| compound | space group | case | theory | remark | spin density integrated over the atom's Voronoi cell [electrons] |
|---|---|---|---|---|---|
| diamond cubic silicon | No. 227 | silver on a lattice site, charge -1, spin 1, about C3v symmetry, nucleus: Si with 4 Si at 2.35 to 2.36 Å, 6.02 Å from the atom with the most spin, mean of 3 alike | PBEsol on HSE06 geometries | the ground state is unsure | 0.021 |